Crystal	observed	Method	Remark	Result
film of LaZn(100) [Pm-3m] on Ga2O3(100) [C2/m]	-	r²SCAN+rVV10 with HSE06 band edges	this method failed a lab check: a barrier's change between two metals on one substrate	electron barrier -0.0696 eV; hole barrier 4.24 eV
In2AsP(110)–Sb interface	-	r²SCAN with HSE06 band edges	this method failed a lab check: a barrier's change between two contacts on one III–V crystal; this method failed a lab check: a barrier's change between two nitrides or other such compounds on Si or Ge	electron barrier 0.0665 eV; hole barrier 0.684 eV
film of Ru(10-10) [P63/mmc] on NaCl(100) [Fm-3m]	-	r²SCAN+rVV10 with HSE06 band edges	this method failed a lab check: a barrier's change between two metals on one substrate	electron barrier 2.24 eV; hole barrier 4.44 eV
GaP(110)–Na interface	Na on GaP: Schottky barrier for holes 1.1 eV ((110) face, laterally homogeneous, image-force corrected, I/V)	r²SCAN with HSE06 band edges	this method failed a lab check: a barrier's change between two contacts on one III–V crystal; this method failed a lab check: a barrier's change between two nitrides or other such compounds on Si or Ge	electron barrier 1.03 eV; hole barrier 1.21 eV
film of NbN(100) [Fm-3m] on LiF(100) [Fm-3m]	-	r²SCAN+rVV10 with HSE06 band edges	this method failed a lab check: a barrier's change between two metals on one substrate	electron barrier 4.95 eV; hole barrier 6.90 eV
film of Ir(111) [Fm-3m] on CaGe2O5(010) [P-1]	-	r²SCAN+rVV10 with HSE06 band edges	this method failed a lab check: a barrier's change between two metals on one substrate	electron barrier 0.784 eV; hole barrier 3.89 eV
film of CoAl(110) [Pm-3m] on ZnS(100) [F-43m], coincidence cell 2	-	r²SCAN+rVV10 with HSE06 band edges	this method failed a lab check: a barrier's change between two metals on one substrate	electron barrier 1.95 eV; hole barrier 1.45 eV
film of Pt(100) [Fm-3m] on SrTiO3(100) [Pm-3m]	Pt on SrTiO3: Schottky barrier for electrons 1.1 eV	r²SCAN+rVV10 with HSE06 band edges	this method failed a lab check: a barrier's change between two metals on one substrate	electron barrier 0.591 eV; hole barrier 2.74 eV
Cd2SeTe(110)–Ru interface	-	r²SCAN with HSE06 band edges	this method failed a lab check: a barrier's change between two contacts on one III–V crystal; this method failed a lab check: a barrier's change between two nitrides or other such compounds on Si or Ge	electron barrier -0.108 eV; hole barrier 1.20 eV
film of In(110) [I4/mmm] on AlGaN2(100) [Pmc21] [wurtzite (11-20)]	-	r²SCAN+rVV10 with HSE06 band edges	this method failed a lab check: a barrier's change between two metals on one substrate	electron barrier 1.76 eV; hole barrier 2.63 eV
film of NbAu2(10-10) [P6/mmm] on AlGaN2(010) [Pmc21] [wurtzite (10-10)], coincidence cell 2	-	r²SCAN+rVV10 with HSE06 band edges	this method failed a lab check: a barrier's change between two metals on one substrate	electron barrier 1.87 eV; hole barrier 2.52 eV
I4/mcm Ta2Si(101) on Pmc21 AlGaN2(010) [wurtzite (10-10)], fit 2	-	r²SCAN+rVV10 with HSE06 band edges	this method failed a lab check: a barrier's change between two metals on one substrate	electron barrier 1.85 eV; hole barrier 2.54 eV
film of Cu(100) [Fm-3m] on CuAlO2(01-12) [R-3m]	-	r²SCAN+rVV10 with HSE06 band edges	this method failed a lab check: a barrier's change between two metals on one substrate	electron barrier 1.72 eV; hole barrier 1.78 eV
film of YbSi2(11-20) [P6/mmm] on La2O2S(0001) [P-3m1]	-	r²SCAN+rVV10 with HSE06 band edges	this method failed a lab check: a barrier's change between two metals on one substrate	electron barrier 1.09 eV; hole barrier 2.99 eV
Ir(001) coating on La2SiO5(−101)	-	r²SCAN+rVV10 with HSE06 band edges	-	electron barrier 3.46 eV
film of ZrB2(0001) [P6/mmm] on ZrO2(110) [P21/c], coincidence cell 2	-	r²SCAN+rVV10 with HSE06 band edges	this method failed a lab check: a barrier's change between two metals on one substrate	electron barrier 0.615 eV; hole barrier 4.59 eV